DFT results

Zn3NiZr (P21/m) by PET-OMat-S (machine-learned potential) -> heat of formation -0.2 eV/atom
SnPd5 (Cmmm), (100) face, 8.0 Å film by PBEsol -> specific surface energy 1.6 J m-2
CdAgNaSe2 (P3m1) by PET-MAD-S 1.6 (machine-learned potential) -> mean atomic volume 24 Å3/atom
Tl2PdCl6 (Fm-3m), (111) face, 11.2 Å film by rSCAN -> electron affinity (EA) 5.8 eV
Co5Ru2, (0001) slab, about 14 Å thick ({111} on the underlying cubic axes), with Fe for the outermost Ru by HSE06 -> calculated electronic band gap 0.0 eV
ThRb2Cl2I4 (C2/m), neutral V_Rb, 36-atom cell by r2SCAN -> calculated largest energy gap near the Fermi level 3.712 eV, calculated HOMO-LUMO energy gap ΔEHL 0.000 eV
V3Se4 (C2/m), (110) face, 12.8 Å film by PBEsol (remark: not the ground state) -> E_vac − EF 4.8 eV
ZrCu2Zn (Fm-3m) by WC -> density of states within about 0.2 eV of the Fermi energy 0.328 states/eV per atom, Fermi velocity averaged over the Fermi surface 5.564 10⁵ m/s
HgPb2S2I2 (C2/m), (010) face, 4.4 Å film by PET-MAD-S 1.6+D3(BJ) (machine-learned potential) -> specific surface energy 0.3 J m-2
Ag6SnBi (P4/mmm) by LDA (VWN) -> calculated electronic band gap 0.0 eV
Co4PtNi (P6/mmm) by PET-OMat-S (machine-learned potential) -> bulk elastic modulus 192 GPa
β-GaTe, In_Te, 1 in 16 by BEEF-vdW -> energy of substitution 2.1 eV